Calculated properties

PET-OMat-S (machine-learned potential) gives TiNbWAl in F-43m a K0 of 169 GPa.

r²SCAN predicts that Ba2CuGa3Ge4 in P-4m2 has a K0 of 60 GPa.

MACE-MPA-0 (machine-learned potential) predicts that zirconium(IV) telluride in C2/m has a K0 of 59 GPa.

PBEsol predicts that CsRbPdS2 in Imm2 has a K0 of 35 GPa.

r²SCAN gives Nb3AgHg in Fmm2 a K0 of 144 GPa.

MACE-MPA-0 (machine-learned potential) predicts that TiPtIn in P-62m has a K0 of 142 GPa.

SevenNet-0 (machine-learned potential) predicts that Mn2Fe4GeGa in Amm2 has a K0 of 93 GPa.

PET-MAD-S 1.6 (machine-learned potential) predicts that LaRu in P6_3/mmc has a K0 of 78 GPa.

PET-OMat-S (machine-learned potential) gives HfZrTi2Pd2 in I4/mmm a K0 of 129 GPa.

PET-OMat-S+D3(BJ) (machine-learned potential) gives silicon(IV) sulfide in C2/c a K0 of 18 GPa.

PET-OMat-S (machine-learned potential) gives Au3Cu2Zn3 in P-62m a K0 of 110 GPa.

r²SCAN gives LaYO3 in R-3 a K0 of 126 GPa.

PBEsol gives ZrNb3Ta2Au4 in Amm2 a K0 of 189 GPa.

r²SCAN gives Zr2Ru3NiSi2Ge in Amm2 a K0 of 199 GPa.

r²SCAN gives Ba4Se3Te in I4/mmm a K0 of 36 GPa.

r²SCAN gives CsCuCdSeS in C2/m a K0 of 21 GPa.

MACE-MPA-0 (machine-learned potential) predicts that BaSrZr2As4O16 in C2/m has a K0 of 49 GPa.

PBEsol gives Sc3CoCu2 in P4/mmm a K0 of 106 GPa.

HSE06 gives LiNbCoAl in F-43m a K0 of 162 GPa.

PET-OMat-S (machine-learned potential) gives Mo2Mn2VCo in C2/m a K0 of 234 GPa.

PBEsol predicts that ScZnSn in Pnma has a K0 of 79 GPa.

MACE-MPA-0 (machine-learned potential) predicts that Ba3Cu2O6 in I4/mmm has a K0 of 86 GPa.

PBEsol gives Sr2RhGa in R3m a K0 of 27 GPa.

EAM (force field) gives Ta6Ni7 in R-3m a K0 of 163 GPa.